Computed values

1. Co3Ga2Ge (Cmmm): DFT-r2SCAN log moment slope with log volume 1.36, hydrostatic bulk modulus 186 GPa
2. ZrHTeI (R3m): r2SCAN+rVV10 shifted to the HSE06 gap refractive index at long wavelengths 3.04, electronic permittivity 9.23, refractive index at 589 nm 3.57, birefringence at long wavelengths 0.200, birefringence at 589 nm 0.424, onset of direct absorption at 1 per μm 2.38 eV
3. MgMn2S4 (Imma): DFT-r2SCAN field gradient Vzz (Mg) -0.32 ×10²¹ V/m², field gradient's asymmetry (Mg) 0.31, quadrupole coupling size (Mg) 1.56 MHz, highest NQR line (Mg) 0.458 MHz
4. CsCl-type EuTe: r2SCAN+rVV10 absorption of a small sphere in water (400 to 700 nm) 8.2 μm²/μm³, absorption of a small sphere in water (700 to 1350 nm) 4.5 μm²/μm³
5. Sr5AuAs2O (Cmc21): r2SCAN+rVV10 field gradient Vzz (O) -2.80 ×10²¹ V/m², field gradient's asymmetry (O) 0.13, quadrupole coupling size (O) 1.73 MHz, highest NQR line (O) 0.518 MHz
6. TlCoCl4 (P-1): r2SCAN+U+rVV10 shifted to the HSE06 gap calculated onset above band gap 0.03 eV, onset of direct absorption at 10 per μm 2.03 eV, direct absorption at 589 nm 16 per μm, efficiency of an ideal solar cell 0.5 μm thick by direct absorption 25.3 %
7. RbK2MoO4 (Fmm2): r2SCAN+U calculated least direct gap 1.83 eV
8. K4AuICl2 (P2/m): r2SCAN+rVV10 mean Bader basin volume (K) 21.9 Å³, mean Bader basin volume (Au) 51.2 Å³, mean Bader basin volume (I) 56.7 Å³, mean Bader basin volume (Cl) 40.6 Å³
9. ScRhSi (Pnma): DFT-r2SCAN resistivity times mean free path along worst axis 35.6 ×10⁻¹⁶ Ω m²
10. CuAu2Zn8 (C2/m): DFT-r2SCAN interband ε2 (0.5 eV) 93, interband ε2 (0.75 eV) 59, interband ε2 (1 eV) 41, interband ε2 (1.25 eV) 28, interband ε2 (1.5 eV) 19, interband ε2 (2 eV) 12
11. LuNi2Ge2 (I4/mmm): DFT-r2SCAN electrons per atom (filled shells, Lu 5d) 2.2, band centre from the Fermi level (filled shells, Lu 5d) -3.18 eV, electrons per atom (filled shells, Lu 4f) 14, band centre from the Fermi level (filled shells, Lu 4f) -5.19 eV, electrons per atom (filled shells, Ni 3d) 8.9, band centre from the Fermi level (filled shells, Ni 3d) -2.17 eV
12. C5H10CuO6 (P21): r2SCAN+rVV10 formation energy -0.70 eV per atom